formula & symmetry & theory & remark & result \\
\hline
NpSe3 & Pm-3n & r2SCAN+rVV10 & - & formation energy per atom -1.20 eV/atom \\
ThAuAl & F-43m & r2SCAN & - & mean atomic volume 25.8 Å^3/atom \\
PrSbTe & I4/mmm & PBE & 4f moments left out & magnetization M 0.00 μB/atom \\
Lu4S3Cl6 & P1 & PBE & - & density 4.27 g/cm3; ΔE vs. competing phases 26 meV atom⁻¹; energy of cohesion 4.82 eV/atom \\